{"compound": "amorphous HfO2 with 6.7 OH per nm²", "system": "reaction O-H* + HfCp2Me2 → O-Hf(C5H5)Me2* + CpH (HfCp2Me2 = bis(cyclopentadienyl)dimethylhafnium) at a full inhibitor layer of acetylacetone (enol) (bound by Hacac + OH* → C5H7O2* + H2O; 3.3 per nm²), 1.19 nm² cell, gas at 10 Pa", "method": "transition-state theory on ωB97M-V//r2SCAN+rVV10", "remark": "not checked against measurements; from a constrained structure, not a true saddle; one patch of a glass that a learned potential made; the final products' energy is unknown; with estimated vibrations", "log10 of the net rate per site in s⁻¹, ignoring competing reactions (150 °C)": -45.7, "log10 of the net rate per site in s⁻¹, ignoring competing reactions (250 °C)": -37.5, "log10 of the net rate per site in s⁻¹, ignoring competing reactions (350 °C)": -31.9}